Calculated properties

When NaLi2In4Rh5F30 [P-3] is calculated with r²SCAN, the net magnetic moment μ is 0.0 μ_B/atom.
We ran rev-vdW-DF2 on cesium sodium sulfide (CsNaS) [P6$_{3}$/mmc] and found that its net magnetic moment μ is 0.0 μ_B/atom.
We ran r²SCAN on Zr$_{4}$C$_{3}$O [Pm-3m] and found that its net magnetic moment μ is 0.0 μ_B/atom.
We ran r²SCAN on Cs2AgVS4 [Fddd] and found that its net magnetic moment μ is 0.0 μ_B/atom.
We ran r²SCAN on potassium niobium molybdenum oxide (K$_{2}$Nb$_{2}$MoO$_{6}$) [Amm2] and found that its net magnetic moment μ is 0.0 μ_B/atom.
When tantalum tin telluride (Ta$_{6}$SnTe) [Cmcm] is calculated with r²SCAN, the net magnetic moment μ is 0.0 μ_B/atom.
We ran r²SCAN+rVV10 on indium aluminum arsenide (InAl$_{2}$As$_{3}$) [I-4m2] and found that its net magnetic moment μ is 0.0 μ_B/atom.
We ran r²SCAN+rVV10 on potassium tin telluride (K$_{3}$SnTe$_{3}$) [C2/m] and found that its net magnetic moment μ is 0.0 μ_B/atom.